Simulation summary

α-cristobalite SiO2(101) surface with a single-silanol density of 4.9 nm⁻², reaction O-VO(OiPr)2* + H2O → O-V(OH)2(OiPr)2* (addition across a double bond; following O-H* + VO(OiPr)3 → O-VO(OiPr)2* + iPrOH; the grafted V is bonded to one O of the surface), 1.63 nm² cell; ωB97M-V//r²SCAN+rVV10 (remark: not checked against measurements; a higher saddle may lie on the way); activation barrier (from the adsorbed state) 1.43 eV; transition-state energy (relative to the separated reactants) 0.77 eV; reverse barrier 0.22 eV
added Re atom in a-Ti35Al15N50, relaxed from the largest voids, mean over sites; r²SCAN (remark: not checked against measurements; a learned potential made the glass); solution energy (against bulk Re) 2.22 eV
the reaction Mo((CH3)3CN)2(NH2)* → Mo((CH3)3CN)2* + NH2* on Mo/N-terminated β-Mo2N(001); harmonic transition-state theory on optB88-vdW//rev-vdW-DF2 (remark: the same calculation in rev-vdW-DF2 missed its lab check on barriers; the program warned about an electronic state); log10 of the forward rate constant in s⁻¹ (200 °C) 8.4; log10 of the forward rate constant in s⁻¹ (300 °C) 9.4; log10 of the forward rate constant in s⁻¹ (400 °C) 10.0; log10 of the backward rate constant in s⁻¹ (300 °C, per site at unit coverages) 7.2
a free-standing (11-20) film of 10 cation layers cut from wurtzite (P63mc) AlN, with 4 H2O taken up on each face per 27 Å² cell; r²SCAN+rVV10 (remark: not checked against measurements); mean bond length of NH bound to 3 cations (inside the film) 1.89 Å; mean Bader charge of NH bound to 3 cations (inside the film) -1.62 e
amorphous In-Ga-Zn oxide (In:Ga:Zn = 3:1:1), In atom (bonded to 5 O; to 6 O without the defect; 2.41 Å from the defect) at an O vacancy holding one H (charge +1; as H on metal; the missing O was bonded to 3 In and 1 Zn; nearest metals In at 2.1 Å, In at 2.2 Å, Zn at 2.2 Å, In at 2.4 Å and Ga at 2.9 Å); r²SCAN (remark: such values missed their lab check, which had only other elements; a learned potential made the glass); quadrupole coupling C_Q of ¹¹⁵In -222 MHz; field-gradient asymmetry η 0.48
vapor-phase conversion of Ga(C2H5)2F and Zn(C2H5)2 into Ga(C2H5)3 and Zn(C2H5)F by exchange of ligands; collision-limit rate theory on ωB97M-V//ωB97X-D3(BJ) (remark: not checked against measurements; no saddle was found, and the real rate may be far lower); log10 of an upper bound on the reaction probability per collision (100 °C, high-pressure limit) -2.4; log10 of an upper bound on the reaction probability per collision (200 °C, high-pressure limit) -2.0; log10 of an upper bound on the reaction probability per collision (300 °C, high-pressure limit) -1.8; log10 of an upper bound on the reaction probability per collision (400 °C, high-pressure limit) -1.6
shorted Hf0.5Zr0.5O2-based FeCAP (Pca21 phase, (111) orientation) with Rh(111) electrodes, 6 cation planes thick, ordered alloy, fcc Rh strained to fit the film, abrupt single-domain model, polarization counted from cubic fluorite, with 1/2 N added for each outermost cation at its top interface, polarized away from the top interface; LDA on r²SCAN+rVV10 geometries (remark: not checked against measurements); out-of-plane electric field in the film (negative if it opposes the polarization) -3.0 MV/cm
H at an interstitial site near the interface between HfO2/SiO2 and strained Si0.75Ge0.25(001) (in-plane lattice parameter of Si), 1.4 Å into the amorphous SiO2 from interface 1, the upper (001) face of Si0.75Ge0.25 against SiO2, bonded to 2 Si at charge +1, bonded to 1 Si at charge -1; HSE06 (remark: one site in one model; its rebonding leaves an atom further out short of a bond; its depth differs with its charge; this method missed its lab check; includes rebonding); mass-weighted displacement ΔQ between the charge states (+1/0) 9.3 amu^½ Å